Calculated properties

We ran rev-vdW-DF2 on the ethyl-to-ethylidene step CpRu(CO)2Et* → CpRu(CO)2(CHCH3)* + H* on Ru(10-15) with a precoverage of 8.9 CO per square nanometre (1.69 nm² cell) (remark: this method missed its lab check on clean surfaces' barriers; any barrier to entering the layer is left out) and found that its energy of the transition state relative to the gas-phase reactant is -2.24 eV.